Compound, Symmetry, System, Theory, Typical Si–Si NN distance [Å], Typical distance d(Si–Ni) to the closest Ni atom [Å], Typical Ni–Ni NN distance [Å]
trinickel silicide, Pm-3m, "chemical (antisite) disorder, long-range order parameter 0.74, where 1 is ordered and 0 random, begun with parallel moments", DFT (PBEsol), 2.64, 2.34, 2.42